DFT results

| Formula | Space group | Theory | Result |
|---|---|---|---|
| Ag2SiSe3 | P21/c | r²SCAN | second-order elastic constant C44 14.5 GPa; second-order elastic constant C55 14.3 GPa; second-order elastic constant C66 12.7 GPa; second-order elastic constant C15 0.8 GPa; second-order elastic constant C25 5.4 GPa; second-order elastic constant C35 1.6 GPa |
| ScRu4Sn3 | I4/mmm | r²SCAN | second-order elastic constant C11 331 GPa; second-order elastic constant C12 129 GPa; second-order elastic constant C13 120 GPa; second-order elastic constant C33 339 GPa; second-order elastic constant C44 98.5 GPa; second-order elastic constant C66 110 GPa |
| BaNi2(AsO4)2 | R-3 | r²SCAN+U | second-order elastic constant C15 1.0 GPa |
| NiPt | I41/amd | r²SCAN | second-order elastic constant C11 289 GPa; second-order elastic constant C12 214 GPa; second-order elastic constant C13 186 GPa; second-order elastic constant C33 350 GPa; second-order elastic constant C44 88.1 GPa; second-order elastic constant C66 123 GPa |
| AgIBr | P-1 | r²SCAN+rVV10 | second-order elastic constant C11 30.7 GPa; second-order elastic constant C12 18.8 GPa; second-order elastic constant C13 15.5 GPa; second-order elastic constant C22 43.7 GPa; second-order elastic constant C23 31.0 GPa; second-order elastic constant C33 38.4 GPa |
| Sr3In2Ge | Cmcm | r²SCAN | second-order elastic constant C44 25.8 GPa; second-order elastic constant C55 31.8 GPa; second-order elastic constant C66 17.5 GPa |
| Pb2VO2F5 | P-1 | r²SCAN | second-order elastic constant C24 5.9 GPa; second-order elastic constant C25 -6.1 GPa; second-order elastic constant C26 -2.2 GPa; second-order elastic constant C34 8.0 GPa; second-order elastic constant C35 0.3 GPa; second-order elastic constant C36 -5.7 GPa |
| Sr2Ag7Al3 | P2/m | r²SCAN | second-order elastic constant C46 1.6 GPa |
| PtSnSe | P213 | r²SCAN | second-order elastic constant C11 215 GPa; second-order elastic constant C12 67.0 GPa; second-order elastic constant C44 53.9 GPa |
| K3RuO3 | Cmcm | r²SCAN | second-order elastic constant C44 14.8 GPa; second-order elastic constant C55 15.5 GPa; second-order elastic constant C66 11.9 GPa |
| CoMnFeO4 | P4122 | r²SCAN+U | second-order elastic constant C11 301 GPa; second-order elastic constant C12 94.8 GPa; second-order elastic constant C13 137 GPa; second-order elastic constant C33 222 GPa; second-order elastic constant C44 83.3 GPa; second-order elastic constant C66 38.2 GPa |
| BaPdCr2O8 | P-3 | r²SCAN | second-order elastic constant C15 -4.5 GPa |
| Sc2V3O8 | P-1 | r²SCAN+U | second-order elastic constant C24 -4.0 GPa; second-order elastic constant C25 18.5 GPa; second-order elastic constant C26 3.6 GPa; second-order elastic constant C34 -7.3 GPa; second-order elastic constant C35 -6.0 GPa; second-order elastic constant C36 1.1 GPa |
| Mg2GaPN4 | Pmn21 | r²SCAN | second-order elastic constant C11 333 GPa; second-order elastic constant C12 95.2 GPa; second-order elastic constant C13 79.4 GPa; second-order elastic constant C22 318 GPa; second-order elastic constant C23 107 GPa; second-order elastic constant C33 321 GPa |
| Al3Si2O7(OH)3 | P-1 | r²SCAN | second-order elastic constant C24 -26.7 GPa; second-order elastic constant C25 4.2 GPa; second-order elastic constant C26 -2.2 GPa; second-order elastic constant C34 15.8 GPa; second-order elastic constant C35 -15.2 GPa; second-order elastic constant C36 -6.8 GPa |
| Cu4O(PO4)2 | P-1 | r²SCAN | second-order elastic constant C11 229 GPa; second-order elastic constant C12 45.0 GPa; second-order elastic constant C13 95.1 GPa; second-order elastic constant C22 92.9 GPa; second-order elastic constant C23 42.1 GPa; second-order elastic constant C33 190 GPa |
| α-NiMoO4 | C2/m | r²SCAN+U | second-order elastic constant C44 41.1 GPa; second-order elastic constant C55 50.1 GPa; second-order elastic constant C66 70.2 GPa; second-order elastic constant C15 -7.8 GPa; second-order elastic constant C25 -1.6 GPa; second-order elastic constant C35 -26.2 GPa |
| Ba3Sn2P4 | P21/c | r²SCAN+rVV10 | second-order elastic constant C46 9.2 GPa |
| V6ZnAl5 | Immm | r²SCAN | second-order elastic constant C11 189 GPa; second-order elastic constant C12 65.3 GPa; second-order elastic constant C13 64.9 GPa; second-order elastic constant C22 221 GPa; second-order elastic constant C23 108 GPa; second-order elastic constant C33 174 GPa |
| Ba6Ag2Zn | Fmmm | r²SCAN+rVV10 | second-order elastic constant C11 32.1 GPa; second-order elastic constant C12 8.8 GPa; second-order elastic constant C13 11.8 GPa; second-order elastic constant C22 27.7 GPa; second-order elastic constant C23 8.7 GPa; second-order elastic constant C33 31.8 GPa |
| Y2Mo3Si4 | P21/c | r²SCAN | second-order elastic constant C11 291 GPa; second-order elastic constant C12 112 GPa; second-order elastic constant C13 92.0 GPa; second-order elastic constant C22 286 GPa; second-order elastic constant C23 86.3 GPa; second-order elastic constant C33 318 GPa |
| Ca2RhIrZn | Imm2 | r²SCAN | second-order elastic constant C11 148 GPa; second-order elastic constant C12 33.8 GPa; second-order elastic constant C13 105 GPa; second-order elastic constant C22 116 GPa; second-order elastic constant C23 60.7 GPa; second-order elastic constant C33 169 GPa |
| NaCl-type PaAs | - | r²SCAN | second-order elastic constant C11 314 GPa; second-order elastic constant C12 27.4 GPa; second-order elastic constant C44 34.5 GPa |
| Li2GeTeO6 | R3 | r²SCAN | second-order elastic constant C11 281 GPa; second-order elastic constant C12 110 GPa; second-order elastic constant C13 16.2 GPa; second-order elastic constant C33 111 GPa; second-order elastic constant C44 12.4 GPa; second-order elastic constant C14 11.7 GPa |
| antiperovskite Sc3InC | Pm-3m | r²SCAN | second-order elastic constant C11 227 GPa; second-order elastic constant C12 42.7 GPa; second-order elastic constant C44 87.3 GPa |
| Ca6AgIn2 | P42/mnm | r²SCAN | second-order elastic constant C11 51.3 GPa; second-order elastic constant C12 19.3 GPa; second-order elastic constant C13 16.4 GPa; second-order elastic constant C33 63.8 GPa; second-order elastic constant C44 24.3 GPa; second-order elastic constant C66 18.1 GPa |
| Y6GeAs2Te3 | C2/m | r²SCAN+rVV10 | second-order elastic constant C44 60.9 GPa; second-order elastic constant C55 60.6 GPa; second-order elastic constant C66 49.0 GPa; second-order elastic constant C15 -20.5 GPa; second-order elastic constant C25 20.5 GPa; second-order elastic constant C35 0.1 GPa |
| Bi4FeS7 | C2/m | r²SCAN | second-order elastic constant C44 9.5 GPa; second-order elastic constant C55 23.8 GPa; second-order elastic constant C66 39.9 GPa; second-order elastic constant C15 -2.6 GPa; second-order elastic constant C25 1.7 GPa; second-order elastic constant C35 1.9 GPa |
| NiPtZn | Cm | r²SCAN | second-order elastic constant C46 -0.6 GPa |
| TaV4Mo | F-43m | r²SCAN | second-order elastic constant C11 333 GPa; second-order elastic constant C12 166 GPa; second-order elastic constant C44 83.6 GPa |
| NaMo2O2(PO4)(P2O7) | P21/c | r²SCAN+U | second-order elastic constant C46 3.0 GPa |
| YIn(AsO4)2 | I-4m2 | r²SCAN | second-order elastic constant C11 237 GPa; second-order elastic constant C12 44.3 GPa; second-order elastic constant C13 106 GPa; second-order elastic constant C33 342 GPa; second-order elastic constant C44 66.6 GPa; second-order elastic constant C66 21.8 GPa |